Computed values

Crystal	Symmetry	System	Method	Remark	Result	experiment
Mg5AuZn2	Fmmm	-	r²SCAN+SOC	-	D(E) averaged from about 0.4 eV below to about 0.4 eV above EF 0.296 states/eV per atom	-
Sn4GeS5Se5	-	neutral Se antisite on the S site (Se_S) (site 4 of 5) in a sheet, 30-atom simulation cell	HSE06 hybrid DFT	-	calculated widest band gap in the vicinity of the Fermi level 1.401 eV; calculated HOMO-LUMO energy gap ΔEHL 1.401 eV	-
tetragonal Si4CGe3	P-4m2	-	LAK	-	D(E) averaged from about 0.4 eV below to about 0.4 eV above EF 0.039 states/eV per atom	-
B1 indium(II) selenide	-	-	SCAN+rVV10	-	D(E) averaged from about 0.4 eV below to about 0.4 eV above EF 0.413 states/eV per atom	-
Co3Ga2Al	P4/mmm	(110) surface, 6.0 Å film	r²SCAN+rVV10	-	D(E) averaged from about 0.2 eV below to about 0.2 eV above EF 0.781 states/eV per atom	-
tetragonal Ti2NbPd	P4/mmm	(110) face, d_slab = 4.5 Å	HSE06 hybrid DFT	-	vacuum work function 4.1 eV	-
monoclinic ZrICl	C2/m	atomically thin sheet, 2 monolayers	HISS	-	calculated band gap 1.3 eV	-
Co4PtAl5	P4/mmm	neutral Al vacancy (site 1 of 3), 40-atom cell	r²SCAN+rVV10	-	D(E) averaged from about 0.4 eV below to about 0.4 eV above EF 0.384 states/eV per atom	-
tetragonal Ta8Zn	I4/mmm	-	HSE06 hybrid DFT	-	D(E) averaged from about 0.2 eV below to about 0.2 eV above EF 0.715 states/eV per atom	-
tetragonal Cu4I3Cl	P-42m	-1% biaxial strain in the (001) plane, indexed on the ordered cell	DFT-LDA	doubtful	calculated widest band gap in the vicinity of the Fermi level 0.900 eV; calculated HOMO-LUMO energy gap ΔEHL 0.900 eV	-
monoclinic BaAg2SiS2Te2	C2	-	HSE12s	-	calculated band gap 1.6 eV	-
triclinic copper(II) tantalate	P-1	(100) face, d_slab = 10.9 Å	HSEsol	not the ground state	calculated band gap 3.2 eV	bulk CuTa2O6 (phase not stated): band gap 2.4 eV (approximate)
monoclinic Mg2HgSe3	Cc	-	r2SCAN meta-GGA	-	enthalpy of formation -1.1 eV/atom	-
trigonal In2Ga4PSb5	P3m1	Sn on the Sb site (Sn_Sb) (site 2 of 5), x_Sn = 5%	DFT-LDA	doubtful	total spin moment ms of the cell 0.000 μ_B; largest atomic spin magnetic moment 0.000 μ_B	-
hexagonal CaHgO2	P63/mmc	(11-20) face, d_slab = 8.9 Å	HISS	-	calculated Eg^dir 4.366 eV	-
rhombohedral Zr2TiMnS6	R3	-	DFT (PBEsol)	-	D(E) averaged from about 0.4 eV below to about 0.4 eV above EF 0.501 states/eV per atom; spin polarization P close to the Fermi level -18.65 %; largest atomic spin magnetic moment 3.656 μ_B	-
Ba3InSe4Br	Fmmm	S substituting for Se, 1 in 16	HSE06 hybrid DFT	-	calculated widest band gap in the vicinity of the Fermi level 3.215 eV; calculated HOMO-LUMO energy gap ΔEHL 3.215 eV	-
Heusler ErAg2In	-	-	PET-OMat-S (machine-learned potential)	-	enthalpy of formation -0.4 eV/atom	-
NbAu2	I4/mmm	W substituting for Nb, 1 in 9	HSE06 hybrid DFT	-	energy of substitution 1.3 eV	-
tetragonal TaIr2Ga	I4/mmm	(100) face, d_slab = 8.0 Å	rMS-RPBEl	-	E_surf 2.7 J m⁻²	-
monoclinic Ca3Pd2Au7	C2/m	(100) face, d_slab = 4.5 Å	r²SCAN+SOC	doubtful	D(E) averaged from about 0.2 eV below to about 0.2 eV above EF 0.426 states/eV per atom	-
Ga4Al4As7Sb	Cm	neutral As vacancy (site 1 of 7), 32-atom cell, from the pure elements	GAM	doubtful	formation energy E_f 2.9 eV	-
tetragonal Nb4WMo3	P4/mmm	Mn on the Mo site (Mn_Mo) (site 1 of 2), 1 of 12 replaced	HISS	-	D(E) averaged from about 0.4 eV below to about 0.4 eV above EF 0.600 states/eV per atom	-
monoclinic HgSbTeI	Cm	(010) face, d_slab = 8.5 Å	r2SCAN meta-GGA	-	E_surf 0.3 J m⁻²	-
Ti2Mo2N3	I4/mmm	neutral N vacancy (next to 2 Mo and 4 Ti), 35-atom cell, from the pure elements	SevenNet-l3i5 (machine-learned potential)	-	formation energy E_f 1.6 eV	-
trigonal Ni2AgIn	P-3m1	Mg on the In site (Mg_In) (6-fold site), 1 of 9 replaced	r2SCAN meta-GGA	-	energy of substitution 0.4 eV	-
orthorhombic Ga5PSb4	Imm2	-	DFT (PBEsol)	-	volume 27 Å^3/atom	-
Sr3Cu4As4	P-3m1	neutral Sr vacancy (site 2 of 2), 33-atom cell, from the pure elements	r2SCAN meta-GGA	-	formation energy E_f 4.0 eV	-
orthorhombic Y3Pd3Zn2Cd	Amm2	-	PET-MAD-S 1.6 (machine-learned potential)	-	enthalpy of formation -0.8 eV/atom	-
tetragonal TiNbAu	P4/nmm	-	DFT (PBEsol)	-	D(E) averaged from about 0.2 eV below to about 0.2 eV above EF 0.916 states/eV per atom; GH 56.42 GPa; aggregate Young's modulus Y (VRH) 152.1 GPa; elastic tensor component C11 226.3 GPa; elastic tensor component C12 128.5 GPa; elastic tensor component C13 136.7 GPa	-
tetragonal MgSc2Sn	P4/mmm	neutral Sc antisite on the Sn site (Sc_Sn), relative to the pure elements, supercell of 32 atoms	DFT (PBEsol)	-	formation energy E_f 2.6 eV	-
monoclinic SrPb2O2Cl2	C2/m	atomically thin sheet, 2 monolayers	HSE06 hybrid DFT	-	calculated Eg^dir 3.717 eV	-